DFT results

monoclinic AlBN2 (P21/m) / MACE-MPA-0 (machine-learned potential) (remark: doubtful: it includes the strain energy of another functional's geometry) / enthalpy of formation -0.06 eV atom⁻¹
La2TaNbO8 (P2), +1.5% shear strain between [100] and [010] / GW (G0W0 from r2SCAN) / calculated direct band gap 5.636 eV
HgN3 (P21/c), at 1.5 GPa / rev-vdW-DF2 / directional harmonic mean hole mass ⟨1/m_h*⟩⁻¹ 0.652 m0
monoclinic niobium oxide (Nb2O5) (C2/m), applied [001]–[010] shear of +3% / DD-r2SCANH / calculated band gap E_g 5.09 eV; vs experimental value: unstrained Nb2O5 (phase not stated): band gap 3.4 eV (approximate)
Sn2Si11C (Imm2) / PET-OMat-S (machine-learned potential) / lowest zone-center optical phonon frequency (negative if imaginary) 51.14 cm^-1
orthorhombic intermetallic Nb2WMo4 (Fmm2), under 6 GPa / PBEsol / V/N 15.6 Å3/atom
rhombohedral KCN (R3m), under 10 GPa / LDA / average electron effective mass 0.67 m0
Cs2SiH6 (Fm-3m) / GAM / average electron effective mass 0.45 m0